Relaxed structures from a DFT study of Al on Hf's site in a stack of amorphous HfO2 and amorphous SiO2 between TiN(001) electrodes with 1.7 more O per nm²

They can include metastable forms and reference structures, such as a clean host or a free molecule. Learned potentials proposed many of the starting structures, and made any amorphous part.

A periodic cell (AlHf34N65O122Si24Ti65), relaxed in HSE06:
311
Lattice="10.79 0 0 0 10.79 0 -0.2897 2.055 31.5144" pbc="T T T"
N 1.459 3.595 0.045
N 6.413 0.302 0.087
N 10.595 1.164 0.053
N 3.954 1.961 0.081
N 5.567 4.443 0.074
N 9.731 5.3 0.134
N 7.223 6.876 0.15
N 0.594 7.745 0.063
N 4.704 8.56 0.124
N 8.892 9.422 0.078
N 2.281 10.249 0.094
Ti 4.346 10.643 0.143
Ti 5.987 2.319 0.227
N 8.085 2.765 0.16
Ti 3.509 4.041 0.199
Ti 1.068 5.734 0.201
Ti 5.094 6.515 0.204
Ti 2.674 8.149 0.2
N 8.503 0.708 2.137
Ti 10.595 1.107 2.113
N 1.845 1.537 2.111
Ti 8.169 2.764 2.148
N 10.159 3.199 2.112
N 7.667 4.831 2.137
N 1.004 5.683 2.148
Ti 3.094 6.08 2.133
Ti 7.277 6.933 2.148
N 9.322 7.353 2.128
N 2.66 8.182 2.143
N 6.841 9.009 2.107
N 0.177 9.842 2.089
N 4.354 10.663 2.149
Ti 6.444 0.298 2.19
Ti 3.878 1.935 2.155
N 6.012 2.361 2.167
Ti 1.391 3.528 2.19
N 3.509 4.017 2.162
Ti 5.656 4.452 2.218
Ti 9.666 5.277 2.165
N 5.177 6.515 2.164
Ti 0.538 7.8 2.198
Ti 4.81 8.596 2.21
Ti 8.883 9.416 2.169
Ti 2.24 10.323 2.168
Ti 6.003 2.321 4.224
N 1.437 3.611 4.248
Ti 3.507 4.04 4.238
N 9.736 5.263 4.243
Ti 1.064 5.731 4.216
Ti 5.121 6.529 4.235
N 0.597 7.772 4.236
Ti 6.872 9.037 4.235
N 8.92 9.423 4.247
Ti 0.165 9.814 4.237
N 2.265 10.258 4.249
Ti 4.384 10.687 4.241
N 10.573 1.13 4.25
Ti 1.879 1.531 4.316
N 3.916 1.954 4.275
N 8.087 2.783 4.258
Ti 10.153 3.219 4.318
N 5.581 4.44 4.266
Ti 7.645 4.813 4.312
N 3.104 6.107 4.284
N 7.255 6.926 4.261
Ti 9.36 7.305 4.332
Ti 2.648 8.155 4.268
N 4.763 8.595 4.262
N 6.434 11.063 4.262
Ti 8.46 0.744 4.356
Ti 1.394 3.588 6.321
N 3.506 4.041 6.336
Ti 5.613 4.482 6.305
Ti 9.716 5.283 6.316
N 5.179 6.519 6.335
Ti 0.626 7.799 6.289
Ti 4.808 8.561 6.306
Ti 8.906 9.395 6.329
Ti 2.256 10.306 6.318
Ti 6.452 11.054 6.33
N 8.51 0.698 6.381
Ti 10.601 1.1 6.376
N 1.849 1.554 6.374
Ti 3.897 2.002 6.438
N 6.008 2.358 6.354
Ti 8.082 2.787 6.401
N 10.139 3.197 6.412
N 7.667 4.854 6.391
N 1.023 5.705 6.369
Ti 3.163 6.081 6.443
Ti 7.207 6.924 6.404
N 9.331 7.342 6.406
N 2.703 8.185 6.359
N 6.859 9.01 6.417
N 0.198 9.833 6.399
N 4.355 10.671 6.362
Ti 4.427 10.605 8.331
Ti 8.447 0.688 8.408
Ti 1.845 1.533 8.398
Ti 5.968 2.33 8.426
Ti 10.181 3.308 8.425
N 1.402 3.663 8.44
Ti 3.494 4.063 8.389
N 5.564 4.45 8.362
Ti 7.619 4.763 8.441
N 9.75 5.26 8.42
Ti 1.01 5.759 8.447
Ti 5.165 6.552 8.407
N 0.629 7.786 8.425
Ti 2.661 8.232 8.418
N 4.812 8.62 8.386
N 8.962 9.414 8.405
N 2.315 10.272 8.421
N 3.903 1.94 8.533
N 7.267 6.926 8.533
Ti 9.425 7.311 8.45
Ti 0.186 9.759 8.472
N 6.413 11.06 8.461
N 10.605 1.096 8.556
N 8.075 2.77 8.596
N 3.116 6.129 8.58
Ti 6.89 9.1 8.593
O 8.571 0.686 10.447
O 5.901 2.446 10.434
O 2.858 8.142 10.421
O 1.728 1.946 10.543
O 7.599 4.786 10.454
O 5.223 6.508 10.494
O 9.276 7.156 10.546
O 0.514 9.897 10.482
O 10.128 3.066 10.609
O 3.191 4.069 10.571
O 1.075 5.875 10.551
O 7.179 8.94 10.559
Hf 3.882 2.105 10.672
Hf 7.22 6.807 10.72
Hf 3.296 6.191 10.784
Hf 7.843 2.77 10.898
Hf 10.686 1.008 10.985
O 3.93 10.825 11.237
Hf 1.04 3.992 11.342
Hf 2.223 9.68 11.572
Hf 7.954 10.208 12.043
Hf 10.467 7.11 12.101
O 6.86 1.151 12.532
O 1.275 11.179 12.544
O 9.48 1.165 12.619
O 10.507 5.114 12.611
O 1.444 8.055 12.604
O 4.095 2.157 12.699
O 2.559 5.426 12.675
O 9.466 8.956 12.734
O 8.054 3.539 12.774
O 7.186 6.677 12.815
O 6.189 9.504 12.925
O 5.027 4.497 13.032
O 1.359 3.05 13.201
Hf 4.928 11.121 13.162
O 4.273 7.474 13.36
Hf 6.763 4.803 13.725
Hf 3.352 3.725 13.796
Al 1.437 1.353 14.004
Hf 2.508 7.041 14.015
O 3.424 10.043 14.046
Hf 8.186 1.845 14.052
Hf 6.062 7.878 14.126
O 10.155 7.04 14.206
O 8.202 10.497 14.373
Hf 10.386 4.937 14.634
Hf 9.719 9.073 14.804
O 2.909 1.939 14.888
O 6.803 3.218 15.003
O 0.268 11.237 15.031
O 5.615 11.585 15.031
O 9.704 3.033 15.103
O 1.534 5.531 15.072
O 5.911 6.1 15.119
O 8.385 5.247 15.442
O 1.618 8.47 15.363
O 7.908 8.231 15.451
O 4.095 3.991 15.704
O 5.373 9.049 15.734
Hf 3.388 9.421 15.982
O 3.384 7.016 16.115
O 8.123 1.481 16.156
Hf 7.005 10.37 16.228
Hf 4.475 1.943 16.316
Hf 10.196 1.293 16.644
Hf 7.96 3.534 16.701
Hf 4.879 5.596 16.742
O 10.211 7.991 16.674
O 10.5 5.477 16.757
Hf 1.252 6.87 16.787
Hf 8.524 6.747 16.903
O 9.167 10.21 16.89
O 3.164 11.195 16.911
O 0.999 2.7 17.048
O 6.072 3.886 17.5
O 6.529 6.77 17.535
O 5.97 11.617 17.551
O 9.463 2.775 17.881
O 6.89 9.334 18.09
O 3.915 2.576 18.225
O 8.466 5.029 18.169
O 1.351 8.442 18.204
O 0.463 11.091 18.155
Hf 2.074 1.67 18.392
Hf 0.088 4.102 18.381
O 1.556 5.684 18.443
Hf 10.195 9.25 18.4
O 3.98 9.016 18.499
O 4.269 6.207 18.557
O 9.022 7.464 18.927
Hf 5.578 7.874 18.936
O 7.407 2.016 19.329
Hf 5.736 2.999 19.289
Hf 6.898 10.918 19.36
O 1.521 3.246 19.505
Hf 2.419 9.05 19.77
O 8.917 10.288 19.941
Hf 2.79 5.517 20.008
Hf 8.39 5.854 20.05
O 2.597 11.225 20.056
O 5.183 11.924 20.152
O 10.1 4.729 20.433
O 0.354 9.262 20.384
O 6.96 4.295 20.501
O 4.51 4.444 20.515
O 6.17 6.634 20.483
O 2.971 7.404 20.595
O 6.197 9.318 20.611
Si 3.853 11.61 21.008
Si 5.799 5.213 21.19
Si 9.942 10.016 21.2
O 1.617 5.162 21.571
O 4.079 10.164 21.726
Si 0.198 4.502 21.868
O 10.537 11.317 21.912
O 3.716 2.08 22.007
O 8.268 6.24 21.97
Si 5.636 9.728 22.07
O 0.306 2.953 22.308
O 9.264 9.08 22.329
O 6.45 11.049 22.569
O 5.638 5.134 22.782
Si 0.377 1.525 23.011
O 10.23 5.159 23.141
O 5.605 8.65 23.258
Si 8.809 5.876 23.431
O 1.907 11.883 23.37
O 6.476 2.746 23.482
Si 3.306 1.855 23.586
O 0.606 8.401 23.676
Si 9.781 8.608 23.804
Si 6.162 12 23.878
Si 6.312 4.28 24.005
O 3.155 9.129 24.072
O 9.045 7.252 24.246
O 4.566 11.824 24.205
O 7.765 4.938 24.258
O 10.424 12.137 24.434
O 3.114 3.152 24.52
Si 4.588 8.508 24.509
Si 1.727 8.833 24.766
O 4.309 6.959 24.858
O 9.524 9.743 24.918
O 7.063 11.505 25.087
O 5.343 4.249 25.308
O 1.224 10.181 25.478
Si 10.549 10.879 25.473
Si 3.822 3.9 25.792
O 1.943 7.636 25.838
O 5.116 9.162 25.893
O 2.948 5.211 26.14
Si 3.277 6.764 26.115
Si 7.164 11.587 26.71
O 7.874 2.208 27.03
O 10.279 11.348 26.964
O 3.782 3.11 27.189
O 7.883 10.218 27.197
O 5.641 11.711 27.247
O 4.007 7.357 27.445
Si 4.927 8.706 27.463
O 8.249 4.817 27.659
O 8.706 7.507 27.673
O 1.717 12.439 27.684
O 10.194 2.997 27.866
Si 8.601 3.266 28.029
Si 7.923 8.886 28.149
Si 0.138 12.355 28.062
O 6.341 8.457 28.16
O 4.191 9.871 28.336
Si 2.856 2.539 28.404
Si 8.57 6.133 28.587
Si 5.014 11.256 28.665
O 3.943 12.378 29.245
O 2.127 3.512 29.446
O 8.124 2.932 29.532
O 9.83 5.666 29.513
O 8.669 9.292 29.524
O -0.058 11.811 29.549
O 7.374 6.515 29.618
O 6.238 11.049 29.652
Ti 8.174 2.793 31.337
Ti 1.68 3.589 31.296
Ti 9.945 5.299 31.322
Ti 8.998 9.353 31.312
Ti 7.295 6.847 31.409
Ti -0.124 11.844 31.387
N 2.806 8.158 31.493
Ti 6.55 11.126 31.491

A periodic cell (Hf35N65O122Si24Ti65), relaxed in HSE06:
311
Lattice="10.79 0 0 0 10.79 0 -0.2897 2.055 31.5144" pbc="T T T"
N 10.559 1.133 0.042
N 1.416 3.57 0.043
N 6.366 0.283 0.076
N 3.907 1.939 0.08
N 5.525 4.421 0.061
N 9.688 5.28 0.126
N 7.178 6.856 0.136
N 0.554 7.724 0.059
N 4.659 8.544 0.105
N 8.853 9.41 0.073
N 2.235 10.235 0.1
Ti 4.312 10.616 0.134
Ti 5.94 2.302 0.219
N 8.041 2.748 0.151
Ti 3.463 4.027 0.191
Ti 1.023 5.701 0.19
Ti 5.058 6.495 0.194
Ti 2.625 8.117 0.189
N 8.456 0.689 2.13
Ti 10.553 1.082 2.123
N 1.799 1.515 2.117
Ti 8.111 2.743 2.136
N 10.115 3.175 2.099
N 3.463 3.995 2.15
N 7.619 4.812 2.126
N 0.961 5.661 2.135
Ti 3.049 6.068 2.12
N 5.13 6.495 2.149
Ti 7.228 6.908 2.133
N 9.276 7.334 2.111
N 2.615 8.164 2.14
N 6.794 8.989 2.103
N 0.134 9.822 2.084
Ti 2.194 10.296 2.149
N 4.304 10.641 2.149
Ti 6.389 0.284 2.173
Ti 3.837 1.899 2.153
N 5.964 2.338 2.161
Ti 1.348 3.506 2.177
Ti 5.613 4.424 2.206
Ti 9.619 5.254 2.162
Ti 0.502 7.794 2.188
Ti 4.748 8.585 2.194
Ti 8.843 9.397 2.162
N 10.524 1.109 4.246
Ti 5.949 2.296 4.208
N 1.386 3.58 4.232
Ti 3.449 4.022 4.229
N 9.687 5.243 4.227
Ti 1.019 5.69 4.215
Ti 5.075 6.51 4.206
N 7.206 6.902 4.244
N 0.547 7.75 4.223
Ti 6.824 9.02 4.239
N 8.869 9.403 4.224
Ti 8.402 0.709 4.337
Ti 1.837 1.516 4.331
N 3.865 1.931 4.275
N 8.034 2.763 4.25
Ti 10.105 3.184 4.299
N 5.533 4.419 4.253
Ti 7.599 4.801 4.301
N 3.055 6.082 4.266
Ti 9.306 7.295 4.301
Ti 2.6 8.131 4.259
N 4.714 8.571 4.253
Ti 0.115 9.816 4.255
N 2.213 10.243 4.264
Ti 4.335 10.654 4.26
N 6.382 11.045 4.255
N 5.95 2.337 6.346
Ti 1.339 3.569 6.313
N 3.452 4.013 6.321
Ti 5.568 4.447 6.288
Ti 9.648 5.261 6.282
N 0.972 5.676 6.346
N 5.129 6.498 6.309
Ti 0.578 7.773 6.275
N 2.65 8.161 6.333
Ti 4.744 8.552 6.3
Ti 8.867 9.376 6.296
Ti 6.37 11.036 6.34
N 8.446 0.682 6.368
Ti 10.546 1.08 6.355
N 1.797 1.53 6.379
Ti 3.851 1.96 6.438
Ti 8.018 2.78 6.399
N 10.083 3.175 6.395
N 7.613 4.833 6.371
Ti 3.122 6.074 6.42
Ti 7.15 6.889 6.395
N 9.277 7.318 6.383
N 6.804 8.99 6.393
N 0.144 9.815 6.386
Ti 2.214 10.264 6.385
N 4.297 10.642 6.362
N 5.512 4.429 8.348
Ti 8.371 0.679 8.398
Ti 1.766 1.576 8.406
Ti 5.915 2.32 8.418
Ti 10.111 3.275 8.404
N 1.351 3.624 8.429
Ti 3.445 4.042 8.357
Ti 7.578 4.766 8.42
N 9.689 5.24 8.393
Ti 0.937 5.704 8.412
Ti 5.136 6.53 8.384
Ti 9.366 7.274 8.43
N 0.57 7.758 8.405
Ti 2.62 8.138 8.37
N 4.765 8.583 8.368
N 8.889 9.392 8.38
Ti 0.052 9.738 8.436
Ti 4.411 10.577 8.35
N 10.536 1.098 8.534
N 3.848 1.922 8.542
N 3.061 6.09 8.515
N 7.223 6.909 8.516
Ti 6.856 9.065 8.522
N 6.365 11.053 8.47
N 8.014 2.76 8.593
N 2.27 10.228 8.664
O 2.889 8.066 10.381
O 0.18 9.872 10.41
O 8.497 0.713 10.45
O 1.661 1.906 10.546
O 5.835 2.471 10.461
O 7.561 4.79 10.46
O 1.033 5.819 10.515
O 5.184 6.476 10.499
O 9.233 7.141 10.51
O 10.076 3.068 10.622
O 3.116 4.025 10.574
O 7.148 8.935 10.557
Hf 3.853 2.101 10.675
Hf 3.256 6.115 10.678
Hf 7.169 6.821 10.693
Hf 7.777 2.806 10.887
Hf 2.179 9.8 10.915
Hf 10.582 1.004 10.966
O 3.968 10.84 11.176
Hf 0.996 3.963 11.341
Hf 10.459 7.153 12.033
Hf 7.911 10.187 12.001
O 1.395 8.175 12.366
O 1.303 11.027 12.379
O 6.835 1.169 12.513
O 10.526 5.132 12.603
O 2.652 5.558 12.64
O 9.474 1.142 12.655
O 9.381 8.918 12.736
O 3.849 2.082 12.77
O 8.009 3.534 12.807
O 7.122 6.7 12.803
O 6.154 9.526 12.91
O 5.06 4.411 13.039
Hf 4.956 11.159 13.184
O 1.435 3.098 13.26
Hf 6.774 4.857 13.739
O 4.183 7.782 13.733
Hf 2.353 7.238 13.847
Hf 3.349 3.903 13.876
Hf 1.823 1.079 14.071
Hf 8.147 1.831 14.054
O 10.337 7.09 14.175
Hf 6.122 7.949 14.191
O 3.33 10.441 14.265
O 8.211 10.504 14.403
Hf 10.486 4.957 14.619
Hf 9.754 9.109 14.781
O 1.661 5.603 15.018
O 5.787 11.674 14.985
O 3.221 2.198 15.15
O 9.715 3.073 15.093
O 6.735 3.264 15.093
O 5.98 6.175 15.13
O 0.251 11.06 15.083
O 8.468 5.309 15.402
O 1.695 8.502 15.352
O 7.964 8.236 15.451
O 4.194 4.279 15.726
O 5.455 9.173 15.758
Hf 3.474 9.348 16.14
O 8.188 1.544 16.157
Hf 4.965 2.335 16.259
Hf 7.073 10.436 16.286
O 3.43 7.125 16.415
Hf 10.215 1.305 16.695
Hf 8.114 3.631 16.675
O 10.601 5.458 16.734
O 10.262 8.034 16.664
Hf 4.92 5.779 16.808
Hf 1.325 6.907 16.779
Hf 8.578 6.806 16.922
O 1.058 2.666 17.003
O 9.152 10.252 16.973
O 3.053 11.045 16.989
O 6.171 3.858 17.484
O 6.591 6.868 17.556
O 6.115 11.727 17.58
O 9.543 2.833 17.901
O 4.075 2.57 18.126
O 8.482 5.088 18.143
O 6.911 9.38 18.137
O 1.418 8.498 18.183
O 0.466 11.14 18.191
Hf 2.263 1.627 18.252
Hf 0.269 4.106 18.361
Hf 10.266 9.289 18.414
O 1.612 5.761 18.456
O 4.063 9.003 18.534
O 4.408 6.175 18.702
O 9.091 7.479 18.931
Hf 5.664 7.902 19.032
Hf 5.841 2.992 19.309
O 1.786 3.361 19.404
Hf 6.984 10.932 19.424
O 7.509 2.014 19.463
Hf 2.473 9.037 19.788
Hf 2.856 5.441 20.011
O 8.972 10.269 19.973
O 2.645 11.26 20.014
Hf 8.494 5.849 20.063
O 5.227 11.935 20.151
O 10.207 4.713 20.414
O 0.411 9.248 20.399
O 7.06 4.316 20.497
O 4.613 4.396 20.55
O 6.273 6.646 20.548
O 2.977 7.378 20.592
O 6.253 9.325 20.652
Si 3.883 11.627 20.99
Si 5.886 5.208 21.206
Si 9.995 9.98 21.225
O 1.704 5.125 21.608
O 4.102 10.169 21.703
Si 0.277 4.474 21.874
O 3.743 2.077 22.01
O 8.384 6.215 21.983
O 10.575 11.272 21.953
Si 5.655 9.744 22.09
O 0.37 2.909 22.265
O 9.299 9.031 22.332
O 6.476 11.064 22.57
O 5.72 5.137 22.798
Si 0.421 1.505 23.019
O 10.3 5.096 23.161
O 5.627 8.668 23.277
O 1.947 11.862 23.387
O 6.522 2.744 23.505
Si 8.892 5.839 23.454
Si 3.339 1.848 23.588
O 0.65 8.415 23.672
Si 9.824 8.587 23.811
Si 6.194 12.001 23.889
Si 6.365 4.278 24.029
O 3.184 9.149 24.09
O 4.598 11.821 24.21
O 7.828 4.92 24.279
O 9.131 7.214 24.27
O 10.459 12.144 24.44
O 3.148 3.148 24.516
Si 4.609 8.514 24.524
Si 1.755 8.844 24.776
O 4.327 6.962 24.857
O 9.547 9.737 24.906
O 7.082 11.48 25.093
O 5.375 4.249 25.318
O 1.237 10.181 25.499
Si -0.229 10.877 25.473
Si 3.847 3.897 25.79
O 1.963 7.637 25.839
O 5.138 9.154 25.912
O 2.966 5.207 26.123
Si 3.293 6.759 26.11
Si 7.16 11.568 26.718
O 7.86 2.194 27.031
O 10.264 11.345 26.958
O 3.782 3.111 27.189
O 7.878 10.201 27.205
O 5.63 11.695 27.24
O 4.016 7.341 27.448
Si 4.926 8.696 27.477
O 8.223 4.803 27.652
O 8.688 7.492 27.678
O 1.7 12.445 27.667
O 10.174 2.993 27.868
Si 8.579 3.256 28.03
Si 0.122 12.353 28.055
O 6.331 8.454 28.189
Si 7.914 8.873 28.162
O 4.172 9.861 28.332
Si 2.841 2.538 28.393
Si 8.545 6.115 28.585
Si 4.994 11.248 28.657
O 3.92 12.369 29.235
O 2.103 3.505 29.434
O 8.095 2.918 29.529
O 9.798 5.641 29.515
O 8.66 9.279 29.532
O -0.075 11.8 29.538
O 7.341 6.494 29.608
O 6.218 11.04 29.643
Ti 8.128 2.768 31.336
Ti 1.638 3.579 31.28
Ti 9.896 5.267 31.327
Ti 8.969 9.333 31.326
Ti 7.255 6.828 31.396
Ti -0.175 11.852 31.374
N 2.759 8.134 31.48
Ti 6.512 11.104 31.482
